Within DD-PBE0 on HSE06 geometries, the gallium-nitrogen pair (Ga_Hf–N_O) in HfO₄Zr (space group Pc) (polar orthorhombic phase, Hf and Zr in alternate (001) planes, charge +3, spin 1/2, on the O site with 1 Hf and 2 Zr at a mean 2.11 Å, about C1 symmetry, nucleus: Hf with 7 O at 2.09 to 2.27 Å, 2.98 Å from the atom with the most spin) (remark: the isotropic part lacks core polarization) is found to have an isotropic component of the ¹⁷⁷Hf hyperfine tensor of 20.7 MHz and an axial part (A∥ − A_iso)/2 of the ¹⁷⁷Hf hyperfine tensor of 1.89 MHz.
An In atom (bonded to 6 O at 2.11 to 2.43 Å) in a-In-Ga-O (cation ratio In:Ga = 1:5) (melt-quench model no. 6, without defects) was studied in r²SCAN (remark: such values missed their lab check, which had only other elements; a learned potential made the glass), where its C_Q(¹¹⁵In) equals -155 MHz and its quadrupolar asymmetry parameter η_Q equals 0.29.
Within r2SCAN+rVV10, the band of the bend of SiH bonded to three Ru (mixed with the antisymmetric stretch of H bonded to Ru and Si; the lower in wavenumber of 2 such; 2 modes per cell) at the reacting site before the step SiH3* → SiH2* + H* (earlier: SiH4 dissociates at its bond to H) on uncovered (0001) face of ruthenium (cell covering 1.0 square nanometres) (remark: such values missed their lab check in r2SCAN+rVV10; other bonds also changed, which the equation doesn't show) is found to have a minimum harmonic wavenumber among the band's modes of 513 1/cm and a harmonic frequency ω of the band's highest-frequency mode of 542 1/cm.
Within HSE06 on r2SCAN geometries, an O atom (bonded to 3 In and 1 Ga; 2.73 Å from the defect) at an O vacancy holding one H (charge -1; as H on metal; the missing O was bonded to 2 In, 1 Ga and 1 Zn; nearest metals Zn at 2.0 Å, In at 2.2 Å, In at 2.3 Å, Ga at 2.5 Å and Ga at 3.3 Å) in amorphous In-Ga-Zn-O (In:Ga:Zn = 4:1:1) (remark: such values missed their lab check; a learned potential made the glass; it may ionize in a larger cell; metals trap two of the electrons, and in HSE06 such forms are almost never as stable as charge +1) is found to have a ¹⁷O quadrupole coupling constant (C_Q) of 2.59 MHz.
Within r²SCAN, Cr dissolved interstitially in amorphous silicon nitride SiN:H with 20% H (net charge +1, mean of per-cell minimum-energy sites) (remark: this method missed its lab check; the glass is a bond-switching model; the guest binds to a flaw of the glass in some cells) is found to have a distance between Cr and the closest atom of 1.75 Å.
Within r²SCAN, an O atom (bonded to 1 In and 3 Zn; 2.56 Å from the defect) at an O vacancy (charge +2; the missing O was bonded to 1 Ga and 3 Zn; nearest metals Zn at 2.3 Å, Zn at 2.5 Å, Zn at 2.6 Å, Ga at 2.8 Å and Zn at 3.2 Å) in amorphous In-Ga-Zn-O (In:Ga:Zn = 1:3:6) (remark: such values missed their lab check; a learned potential made the glass; includes a lasting rearrangement of the glass) is found to have a ¹⁷O quadrupole coupling constant (C_Q) of -1.56 MHz and a quadrupolar asymmetry parameter η_Q of 0.17.
α-Ga2O3 (R-3c) with Nb on 3.12% of the Ga sites (1.3×10²¹ cm⁻³) (periodic array of neutral dopants, at the undoped r2SCAN lattice, no spin-orbit coupling) was studied in r²SCAN (remark: not checked against measurements; dopant states pin the Fermi level, so the carrier count is an estimate), where its fraction of the conduction band edge state on niobium equals 0.4 % and its exchange splitting of the conduction band minimum (minority minus majority spin) equals 0.018 eV.
Within optB86b-vdW on r2SCAN geometries, titanium incorporated on the aluminum sublattice (Ti_Al) in Al₃Nb (space group I4/mmm) (energetically preferred site among the inequivalent ones) (remark: not checked against measurements) is found to have a defect formation energy of dissolved Ti, chemical potentials fixed by bulk Ti and bulk Al of 0.50 eV.
the gas-phase oxidative addition Ru(Me-amd)2(CO) + Si2H6 → Ru(Me-amd)2(SiH3)2(CO) (Me-amd: N,N'-dimethylacetamidinate) was studied in transition-state theory with Eckart tunneling on PBE0-D3(BJ)//ωB97X-D3(BJ) (remark: the same calculation in ωB97M-V missed its lab check on rates; overstated, as the saddle lies below the reactants; may be far slower at low pressure), where its log10 of the high-pressure-limit rate constant (cm³ molecule⁻¹ s⁻¹) at 100 °C equals -13.5, its log10 of the high-pressure-limit rate constant (cm³ molecule⁻¹ s⁻¹) at 200 °C equals -13.8, its log10 of the high-pressure-limit rate constant (cm³ molecule⁻¹ s⁻¹) at 300 °C equals -14.0 and its log10 of the high-pressure-limit rate constant (cm³ molecule⁻¹ s⁻¹) at 400 °C equals -14.2.
A Zn atom (bonded to 4 O at 1.92 to 2.06 Å) in amorphous In-Ga-Zn-O (In:Ga:Zn = 1:1:4) (melt-quench model no. 6, without defects) was studied in HSE06 on r2SCAN geometries (remark: such values missed their lab check; a learned potential made the glass), where its ⁶⁷Zn quadrupole coupling constant (C_Q) equals 18.3 MHz.
Within r²SCAN, rhenium incorporated on the tantalum sublattice (Re_Ta) in NTa (space group P-62m) (energetically preferred site among the inequivalent ones) (remark: not checked against measurements; may not be converged with the cell's size) is found to have a defect formation energy of dissolved Re, chemical potentials fixed by bulk Re and bulk Ta of 3.33 eV.
The germanium-germanium pair (Ge_Y–Ge_Y) in cubic O₃Y₂ (space group Ia-3) (charge -2, on the Y site with 6 O at 2.25 to 2.33 Å and the Y site with 6 O at 2.28 Å, atom: O with 1 Ge at 1.86 Å and 2 Y at 2.18 to 2.44 Å, 1.9 Å from the defect) was studied in r²SCAN, where its net Bader charge on O in the ground state equals -1.40 e and its Bader charge difference Δq of O (defective minus pristine crystal) equals 0.07 e.